First-principles data

We ran HSE06+D3(BJ) on RuOCl2 in Immm and found that its calculated band gap is 0.00 eV. When Hf₃Zr₂Co₂ in C2/m is calculated with SevenNet-0 (machine-learned potential), the bulk modulus is 112 GPa. When Mg3ZnSeS2Te in Fmm2 is calculated with Hartree-Fock (remark: doubtful: it includes the strain energy of another functional's geometry), the energy relative to the Pmm2 order with 57% unlike pairs is -9.427 meV/atom. We ran PBEsol on Mg₂CdZnS₄ in P3m1 (P3m1 configuration, 30% heteroatomic pairs) and found that its volume is 22.2 Å³ per atom. We ran r²SCAN on Ag₃NO₃Se in R3c (+0.5% [11̄00] uniaxial strain) and found that its mean transverse strain is -0.201 %. When V₂Fe in I4/mmm is calculated with r²SCAN (remark: doubtful), the density is 6.941 g/cm³, the mean distance to the nearest neighbour is 2.519 Å, the lattice constant a is 2.916 Å, the lattice constant c is 8.878 Å and the mean distance from the Fe site to its 8 nearest neighbours is 2.519 Å. We ran WC on NbWCN in P3m1 and found that its calculated band gap is 0.00 eV. When Ni₂PdCuIn₂ in P3m1 is calculated with MACE-MPA-0 (machine-learned potential), the volume is 15.0 Å³ per atom. When D03 Fe₃Si is calculated with LDA (VWN), the calculated band gap is 0.00 eV. Experiment gives Fe3Si (Fm-3m) a band gap of 0 eV (metallic, no gap). When Ba₃SrPd₄Te₄ in C2 (ε_biax = -0.75% in the (010) plane) is calculated with PBEsol, the volume is 27.7 Å³ per atom. We ran LAK on PtPdSi₂ in Pmc2₁ and found that its density of states within about 0.2 eV of the Fermi level is 0.250 states/eV per atom. We ran LDA on GaScAl₂N₄ in I4̄m2 and found that its volume is 9.2 Å³ per atom. We ran mBEEF on tetragonal BaWO₄ (shear strain of +6.75% between the [001] and [110] directions) (remark: doubtful) and found that its mean electron mass is 2.05 electron masses. We ran HSE06 on RbNa2VO4 in I-42m and found that its energy of formation is -2.25 eV per atom. When MoSbO₅ in C2/c (at p = 4 GPa) is calculated with PET-OMat-S (machine-learned potential), the volume is 12.2 Å³ per atom. We ran HSE06 on Ag₇Zr₆F₃₁ in R3̄ (+1% [112̄0] uniaxial strain) and found that its calculated smallest direct gap is 4.922 eV, its energy relative to the unstrained cell is 0.331 meV/atom and its uniaxial stress, positive in tension is 0.795 GPa. When Ca₂LaTaO₆ in P2₁/c is calculated with r²SCAN, the hole mass (harmonic mean over directions) is 3.072 m_e. We ran HSE06 on Ba₂RuMgN in P4/mmm (remark: without LO-TO splitting) and found that its top optical phonon is 595 cm⁻¹. We ran PET-OMAD-S (machine-learned potential) on Ga4AlP3As2 in Imm2 and found that its energy of formation is -0.39 eV per atom. When chalcopyrite MgSiP2 in I-42d (-4.5% uniaxial strain along [110]) is calculated with PBEsol, the hole mass (harmonic mean over directions) is 0.439 m_e, the energy relative to the unstrained cell is 10.26 meV/atom and the uniaxial stress, positive in tension is -3.555 GPa. When WCo3Al2 in P4/mmm is calculated with PBEsol, the density of states within about 0.2 eV of the Fermi level is 0.473 states/eV per atom. When HfSnGe₂O₈ in C2/m is calculated with MACE-MPA-0 (machine-learned potential), the volume is 11.2 Å³ per atom. When L10 AuCu in P4/mmm (+1.6% uniaxial strain along [110]) is calculated with r²SCAN, the mean transverse strain is -0.762 %. We ran HSE06 on CuAg₅As₂S₈ in C2 (at p = 1 GPa) and found that its volume is 21.7 Å³ per atom.